First-principles data

Al5As4Sb in Imm2
functional: DFT (LDA)
harmonic mean of the directional hole effective masses: 0.332 m0

orthorhombic Ge4SeTe3 in Pmc21
functional: GLLB-SC
harmonic mean of the directional hole effective masses: 0.156 m0

tetragonal SrZrO3 in I4/mcm, under an applied pressure of 12 GPa
functional: GLLB-SC
remark: doubtful
harmonic mean of the directional hole effective masses: 0.962 m0

monoclinic Mg4CdSnS6 in P2/m
functional: SCAN
harmonic mean of the directional hole effective masses: 0.586 m0

SrTaSbO6 in P312
functional: BLYP
harmonic mean of the directional hole effective masses: 4.015 m0

Ca2SiS4 in P21/m
functional: DFT (PBEsol)
harmonic mean of the directional hole effective masses: 0.684 m0

monoclinic Ba2SnTe3 in C2/c, (001)-plane biaxial strain: +1.5%
functional: DFT (PBEsol)
harmonic mean of the directional hole effective masses: 0.945 m0
ΔE vs. the undeformed cell: 3.047 meV/atom
average in-plane stress (σ_xx + σ_yy)/2 (tensile > 0): 0.856 GPa

orthorhombic Pb2Hg3S4Se in Imm2
functional: DFT (PBEsol)
harmonic mean of the directional hole effective masses: 0.504 m0